| crystal | system | theory | remark | result |
|---|---|---|---|---|
| α-cristobalite SiO2(101) surface with 4.9 Si-H groups per nm² | reaction Si-H* + SiMe3(NMe2) → Si-NMe2* + SiHMe3 (SiMe3(NMe2) = (dimethylamino)trimethylsilane), simulation cell cross-section 1.63 nm² | HSE06-D3(BJ)//r2SCAN+rVV10 | not checked against measurements | reaction energy (from the separated reactants to the adsorbed products) -0.77 eV; reaction energy (from the separated reactants to the separated products) -0.35 eV; desorption energy of the gaseous product 0.42 eV |
| bare Ru(0001) surface | reaction WCl5 → WCl4* + Cl* (dissociative adsorption), periodic surface cell, 1.01 nm² | RPBE//r2SCAN+rVV10 | not checked against measurements; other bonds change too | reaction energy (from the separated reactants to the product) -3.04 eV |
| clean (010) surface of orthorhombic NiSi (Pnma, b < a and b < c) | reaction HfCl4 → HfCl3* + Cl* (with further changes of bonds), simulation cell cross-section 1.13 nm² | RPBE//r2SCAN+rVV10 | not checked against measurements; other bonds change too; the product is barely a minimum; the slab has a lower form | reaction energy (from the separated reactants to the adsorbed products) 0.10 eV |
| BH2OC(CH3)(CHC(CH3)(O))* → BH2* + acac* on Ir(211) | acac: acetylacetonate | optB88-vdW//rev-vdW-DF2 | not checked against measurements; a bond is so stretched that an adsorbate may be little more than its pieces | reaction energy (each species adsorbed separately) 0.01 eV |
| reaction Rh(EtCp)(cod)* + O* → Rh(cyclo[CH2CH2CHCHCH2CHCHCH])(EtCp)* + OH* on Rh(211) | cod: 1,5-cyclooctadiene | r2SCAN+rVV10//rev-vdW-DF2 | this method puts whole depositions too far uphill; the slab's lower magnetic state isn't used | reaction energy (each species adsorbed separately) -1.28 eV |
| pristine W(110) | reaction Hf(OtBu)4 → C16H35HfO4* + H* (by C-H scission; Hf(OtBu)4 = tetrakis(tert-butoxo)hafnium) at a full inhibitor layer of acetic acid (bound by AcOH → C2H3O2* + ½ H2; 7.4 per nm²), less one molecule per cell,, simulation cell cross-section 1.48 nm² | optB88-vdW//r2SCAN+rVV10 | not checked against measurements | reaction energy (from the separated reactants to the adsorbed products) 2.37 eV |
| RuAl(110) with 4.0 Br per nm² on its terrace | etch step *AlBr + *Br → AlBr2(g) (the Al is an adatom, and takes Br from the terrace), 1.00 nm² cell | rev-vdW-DF2//r2SCAN+rVV10 | not checked against measurements; its electronic state is in doubt; other bonds change too; r2SCAN+rVV10's magnetism here may be an artefact | reaction energy (to the adsorbed products, before desorption) 0.01 eV |
| surface reaction CH3NH_ads → CH3N_ads + H_ads on single-crystal Mo(111) | - | rev-vdW-DF2 | not checked against measurements | reaction energy (each species adsorbed separately) -0.31 eV |
| SiH2N(CH3)2* fragmentation step giving N(CH3)2* + SiH2* on a CoSi(100) slab with an Co/Si mixed termination | - | optB88-vdW//rev-vdW-DF2 | not checked against measurements | reaction energy (each species adsorbed separately) 0.27 eV |
| reaction Ti(CH3NCH2)* → Ti* + CH3NCH2* on Si-terminated C49-TiSi2(021) (axes a < c < b) | - | r2SCAN+rVV10//rev-vdW-DF2 | this method puts whole depositions too far uphill | reaction energy (each species adsorbed separately) 0.37 eV |
| bond-breaking step that turns adsorbed CNH into adsorbed CN plus hydrogen adatom on Al/Ni-terminated NiAl(110) | - | RPBE//rev-vdW-DF2 | not checked against measurements | reaction energy (each species adsorbed separately) -0.08 eV |
| bond-breaking step that turns adsorbed Al(C2H5)3Cl into adsorbed Al(C2H5)3 plus chlorine adatom on Al/Rh-terminated RhAl(110) | - | r2SCAN+rVV10//rev-vdW-DF2 | this method puts whole depositions too far uphill | reaction energy (each species adsorbed separately) -0.72 eV |
| reaction W((CH3)3CN)2(N(CH3)2)2* → W((CH3)3CN)2(N(CH3)2)* + N(CH3)2* on Si-terminated tetragonal WSi2(112) | - | r2SCAN+rVV10//rev-vdW-DF2 | this method puts whole depositions too far uphill | reaction energy (each species adsorbed separately) -1.58 eV |
| dissociation of adsorbed Al(C2H5)F2 into adsorbed Al(C2H5)F and an adsorbed F atom on Al-terminated γ-TiAl(110) | - | rev-vdW-DF2 | this method puts whole depositions too far uphill | reaction energy (each species adsorbed separately) 0.42 eV |
| *SiH3N(C(CH3)(NCH3))(CH3) → *Me-amd + *SiH3 on CoSi2(111) (Si-term.) | Me-amd: N,N'-dimethylacetamidinate | r2SCAN+rVV10//rev-vdW-DF2 | not checked against measurements | reaction energy (each species adsorbed separately) -1.31 eV |
| decomposition of adsorbed SiBrCl2 to adsorbed SiBrCl and adsorbed Cl on the silicon-terminated (10-11) face of hexagonal MoSi2 | - | optB88-vdW//rev-vdW-DF2 | not checked against measurements | reaction energy (each species adsorbed separately) -0.82 eV |
| amorphous HfO2 with 6.7 OH per nm² | reaction Hf(NEtMe)4 → HfC12H32N4(H)* (in which the surface's O-H bond parts, with what it took from the surface in brackets; Hf(NEtMe)4 = tetrakis(ethylmethylamido)hafnium) at a full inhibitor layer of acetylacetone (enol) (bound by Hacac + OH* → C5H7O2* + H2O; 3.3 per nm²), 1.19 nm² cell | r2SCAN+rVV10 | not checked against measurements; a product has no bond to the surface, and might desorb; one patch of a glass that a learned potential made | reaction energy (from the separated reactants to the adsorbed products) 0.48 eV |
| dissociation of adsorbed SiH2F into SiHF* and H* on Si-terminated Mo5Si3(110) | - | r2SCAN+rVV10//rev-vdW-DF2 | not checked against measurements | reaction energy (each species adsorbed separately) -0.01 eV |
| reaction Cu(Me-amd)* + O* → Cu* + CH3NC(CH3)(O)NCH3* on Cu(111) | Me-amd: N,N'-dimethylacetamidinate | rev-vdW-DF2 | this method puts whole depositions too far uphill | reaction energy (each species adsorbed separately) 1.24 eV |